Simulation summary

HISS run on interstitial hydrogen near the interface between amorphous SiO2 and monolayer MoS2, 0.4 Å from interface 2 on the monolayer MoS2 side, q = +1: bonded to 1 O, q = -1: bonded to 1 S (remark: one site in one model; a metastable level in HSE06; includes a wider rearrangement of the stack; the same calculation in HSE06 missed its lab check) finished: transition level above valence band of monolayer MoS2 (+1/0) = 2.02 eV
HISS run on V_O carrying 2 extra H atoms near the amorphous Al2O3/single-layer MoS2 interface, 1.5 Å into the a-Al2O3 from interface 1 (remark: one site in one model; the passivant doesn't stay bonded at the defect; includes a wider rearrangement of the stack; an unsure charge correction; the same calculation in HSE06 missed its lab check) finished: transition level above valence band of monolayer MoS2 (+4/+2) = 1.90 eV